Formula & Symmetry & Case & Functional & Result \\
\hline
tetragonal WSi2 & - & (001) slab, 11.7 Å thick film & PBE & average DOS within approximately ±0.2 eV of the Fermi level 0.500 states/eV per atom \\
TiMo & Cmmm & (100) slab, 14.3 Å thick film & PBE & average DOS within approximately ±0.2 eV of the Fermi level 1.326 states/eV per atom \\
Hf4ZrC5 & C2/m & (110) surface, 12.3 Å film & PBEsol & average DOS within approximately ±0.2 eV of the Fermi level 0.195 states/eV per atom \\
TiAg & P4/nmm & (100) slab, 8.5 Å thick film & LDA & average DOS within approximately ±0.2 eV of the Fermi level 0.831 states/eV per atom \\
Pt3Se4Te2 & P3m1 & freestanding sheet, layer number N = 1 & vdW-DF-cx & average DOS within approximately ±0.2 eV of the Fermi level 0.266 states/eV per atom \\
fluorite-type CoSi2 & Fm-3m & - & PBE & average DOS within approximately ±0.2 eV of the Fermi level 0.339 states/eV per atom; mean magnitude of the group velocity on the Fermi surface 7.533 10⁵ m/s \\
RhCo & - & (001) film, about 8 Å thick ({10-11} on the underlying hexagonal axes), with Pt for the outermost Co & PBE & average DOS within approximately ±0.2 eV of the Fermi level 1.319 states/eV per atom; spin polarization P close to the Fermi level -8.69 %; largest local magnetic moment (spin contribution) 1.875 μB \\
Hf2TiC3 & P-3m1 & (10-10) slab, 5.6 Å thick film & r2SCAN & average DOS within approximately ±0.2 eV of the Fermi level 0.456 states/eV per atom \\
ordered PdSi0.5Ge0.5 & Pmc21 & (010) slab, 6.2 Å thick film & BLYP & average DOS within approximately ±0.2 eV of the Fermi level 0.438 states/eV per atom \\
NbWSe4 & C2/m & freestanding sheet, 2 monolayers & r2SCAN & average DOS within approximately ±0.2 eV of the Fermi level 0.472 states/eV per atom \\
ordered Zr0.5Ti0.5C & Pmmn & - & PBEsol & average DOS within approximately ±0.2 eV of the Fermi level 0.144 states/eV per atom \\
TaTe2 & P63mc & sheet, 1 layer & LDA & average DOS within approximately ±0.2 eV of the Fermi level 0.992 states/eV per atom \\